First-principles data

According to r2SCAN+rVV10, Li₁₁Ga₄C₂₄ (lithium gallium carbide) in P3̄m1 has a Wulff-averaged surface energy of 0.63 J m-2, a flatness of the equilibrium crystal shape of 6.71 and a formation energy at a particle size of 5 nm of 0.011 eV/atom. According to r2SCAN+D4, AgTe₅ (silver telluride) in Cmcm has a net magnetization of 0.00 Bohr magnetons per atom. According to r2SCAN+rVV10, a (111)-oriented surface of In₃Bi intermetallic in Pm3̄m has a surface formation energy of 0.45 J m-2. At the DFT-r2SCAN level, a (100)-oriented surface of Ti₃Os₂SnO (titanium osmium tin oxide) in Fd3̄m shows an E_vac − EF of 3.45 eV. According to DFT-r2SCAN, a (001)-oriented surface of ZrSiSb in I4/mmm has an E_vac − EF of 5.23 eV. At the r2SCAN+DMFT at 600 K with a fixed double counting level, Mn₃Fe₂Ge₃ (manganese iron germanide) in P6₃/mcm (double counting: fixed, kelvin: 600) shows a smaller of the magnetic-ion shares of the valence and conduction band edge states in DMFT, taken as 0 when no gap exists or a wide band sets it of 0.00 %. At the DFT-HSE06 level, As₃S₄Cl in Pmn2₁ shows a theoretical band-gap energy of 3.25 eV. At the r2SCAN+rVV10 level, Cu₂CdSiSe₂S₂ in Pmn2₁ shows an E_f of -0.54 eV/atom. According to DFT-HSE06, Ca₅V₃O₁₃ (calcium vanadium oxide) in P1 has a theoretical band-gap energy of 3.60 eV. According to DFT-r2SCAN, Li₈Sr₃Ca₃Si₄N₁₂ in P1 has an E_f of -1.09 eV/atom. At the DFT-r2SCAN level, Fe3Co4Zn in P4/mmm shows an E_f of -0.15 eV/atom. According to DFT-r2SCAN, V3(PO4)2 in P21/c has a bulk modulus B0 of 99 GPa.